Within r²SCAN+rVV10, the removal of one surface atom as Ni(g) on originally adsorbate-free NiSi(010) (space group setting Pnma, shortest cell edge b) after an uptake of 14.2 F atoms/nm² (1.13 nm^2 surface supercell) (remark: not checked against measurements; a rebuilt layer, which a real surface needn't reach; an upper bound; the starting surface has a lower form) is found to have a removal energy (at the easiest site found, with any ligands taken from the surface) of 4.88 eV.

Within r²SCAN+rVV10, the removal of one surface atom as AlCl3(g) on initially bare Al(110), after adsorbing 4.4 Cl per nm² (0.90 nm² cell) (remark: not checked against measurements; an upper bound) is found to have a removal energy (at the easiest site found, with any ligands taken from the surface) of 1.69 eV.

Within RPBE//r²SCAN+rVV10, the removal of one surface atom as SiHF(g) on Si(100)-(2×1), with one H on each dimer atom, after adsorbing 0.8 HF per nm² (1.18 nm² cell) (remark: not checked against measurements; a rebuilt layer, which a real surface needn't reach; an upper bound) is found to have a removal energy (at the easiest site found, with any ligands taken from the surface) of 3.23 eV.

The removal of one surface atom as CH4(g) on diamond (100) surface, initially bare with (2×1) symmetric dimers, with 23.7 × 10¹⁴ H atoms/cm² adsorbed (1.01 nm^2 surface supercell) was studied in rev-vdW-DF2//r²SCAN+rVV10 (remark: not checked against measurements; a rebuilt layer, which a real surface needn't reach; an upper bound; r2SCAN+rVV10's magnetism here may be an artefact), where its removal energy (at the easiest site found, with any ligands taken from the surface) equals 2.92 eV.